DFT results

Compound & Method & Remark & E_ads at the most favorable site, referenced to the isolated atom, positive for binding [eV] & Relative energy of the permeation transition state (reference: isolated atom) [eV] & ΔE at the most stable site, relative to an adatom on the defect-free sheet [eV] & Energy relative to an adatom on the pristine sheet at the transition state for passing through [eV] \\
\hline
one Co atom on free-standing monolayer 1T-PtS2 with one S vacancy in the upper face & rev-vdW-DF2 on r2SCAN+rVV10 geometries & the same calculation in r2SCAN+rVV10 missed its lab check & 4.08 & -2.05 & -1.71 & 0.33 \\
Bi adatom on free-standing graphene with a tetravacancy (one C and its three nearest neighbours removed) & rev-vdW-DF2 on r2SCAN+rVV10 geometries & the same calculation in r2SCAN+rVV10 missed its lab check & 1.74 & 0.97 & -1.56 & 1.16 \\